Simulation summary

formula; symmetry; case; theory; remark; result
trigonal Se; -; ε_biax = -2% in the (0001) plane; DFT (LDA); doubtful: it relaxed to a cell whose proportions differ from the given one's by over 8%; "ΔE vs. the undeformed cell 3.557 meV/atom; average in-plane normal stress (+ tensile, − compressive) -1.060 GPa"
SnInAu6; Fm-3m; -; hybrid DFT (HSE06); -; computed band-gap energy 0.00 eV